Computed values

Sn2Sb2Te5 (space group P-3m1)
functional: r2SCAN+rVV10
exfoliation energy: 19.6 meV Å⁻²
per-atom exfoliation energy: 36 meV atom⁻¹
monolayer ionization potential: 4.77 eV
monolayer electron affinity χ: 4.20 eV